Within PBEsol, CoTi3Cu4 (space group P4mm) is found to have a R(589 nm) of 62.69 %, a RI at 589 nm of 2.672, an imaginary part of the refractive index at 589 nm of 3.894, a RI at 193 nm of 1.067 and an imaginary part of the refractive index at 193 nm of 1.987.
Within mBJ, KRuS3 (space group R-3m) (remark: doubtful: the cells may differ in a second way, such as a distortion that only some of them made, so their differences needn't come from the stated change) is found to have a R(589 nm) of 30.42 %, a RI at 589 nm of 2.423, an imaginary part of the refractive index at 589 nm of 1.487, a RI at 193 nm of 2.009 and an imaginary part of the refractive index at 193 nm of 1.211.
tetragonal Sb4GaN4As (space group I-4m2) (on the lattice of In4GaN4As) was studied in r2SCAN, where its R(589 nm) equals 47.75 %, its RI at 589 nm equals 2.497, its imaginary part of the refractive index at 589 nm equals 2.624, its RI at 193 nm equals 1.787 and its imaginary part of the refractive index at 193 nm equals 1.763.
Within LDA, HgO (space group P63mc) (remark: doubtful) is found to have a R(589 nm) of 25.66 %, a RI at 589 nm of 2.681, an imaginary part of the refractive index at 589 nm of 0.935, a RI at 193 nm of 1.759 and an imaginary part of the refractive index at 193 nm of 1.006. In experiments on HgO (montroydite, orthorhombic, Pnma), the refractive index is 2.5 (at 589 nm, single value).
cubic InTe (space group Fm-3m) (+2% uniaxial strain along [110], other dimensions held) was studied in r2SCAN, where its R(589 nm) equals 46.53 %, its RI at 589 nm equals 4.456, its imaginary part of the refractive index at 589 nm equals 1.888, its RI at 193 nm equals 1.291 and its imaginary part of the refractive index at 193 nm equals 1.435.
Within PBEsol, tetragonal PdFeAs (space group P4/nmm) (on the lattice of FePdP) is found to have a R(589 nm) of 50.33 %, a RI at 589 nm of 2.916, an imaginary part of the refractive index at 589 nm of 2.854, a RI at 193 nm of 2.030 and an imaginary part of the refractive index at 193 nm of 1.745.
trigonal ZrTa2S2Se4 (space group P3m1) was studied in rev-vdW-DF2, where its R(589 nm) equals 26.95 %, its RI at 589 nm equals 3.077, its imaginary part of the refractive index at 589 nm equals 0.477, its RI at 193 nm equals 1.916 and its imaginary part of the refractive index at 193 nm equals 2.156.
Within HSE06+BSE, monoclinic ZrHf2Pb2O8 (space group C2/m) (at 15 GPa) is found to have a R(589 nm) of 16.86 % and a RI at 589 nm of 2.393.
Within r2SCAN, rhombohedral In4Rh3 (space group R-3m) is found to have a R(589 nm) of 55.70 %, a RI at 589 nm of 2.012, an imaginary part of the refractive index at 589 nm of 3.016, a RI at 193 nm of 1.857 and an imaginary part of the refractive index at 193 nm of 2.107.
Within LDA, TiIr (space group Pm-3m) (at 12 GPa) is found to have a R(589 nm) of 45.91 %, a RI at 589 nm of 3.766, an imaginary part of the refractive index at 589 nm of 2.266, a RI at 193 nm of 1.135 and an imaginary part of the refractive index at 193 nm of 2.615.
monoclinic TiAsS4 (space group P2/m) was studied in r2SCAN+D3(BJ), where its R(589 nm) equals 27.54 %, its RI at 589 nm equals 2.574, its imaginary part of the refractive index at 589 nm equals 1.198, its RI at 193 nm equals 1.619 and its imaginary part of the refractive index at 193 nm equals 2.771.
Within PBEsol, orthorhombic LaSbS (space group Pmmn) (on the lattice of LaAsS) is found to have a R(589 nm) of 37.66 %, a RI at 193 nm of 1.777 and an imaginary part of the refractive index at 193 nm of 2.241.